DFT results

PBEsol+DMFT predicts that a ZnRhHf2(110) slab [P4/mmm, No. 123] (thickness t = 4.6 Å) has a largest long-lived d-shell local moment in the paramagnetic state of 0.038 Bohr magnetons, an instantaneous d-shell moment (maximum over sites) of 1.234 Bohr magnetons and a mass enhancement factor of 1.014.

PBEsol gives the (010) facet of molybdenum diarsenide (MoAs2) [C2/m, No. 12] (thickness t = 9.8 Å) a work function Φ of 4.67 eV.

PBEsol gives a FeMnBaP2(100) slab [I-4m2, No. 119] (thickness t = 5.7 Å) a work function Φ of 3.05 eV.

r2SCAN predicts that ordered Sn0.1Ge0.1Si0.8 [P1, No. 1] has a lattice constant a of 3.934 angstrom, a cell length b of 5.573 angstrom and a unit cell dimension c of 10.42 angstrom.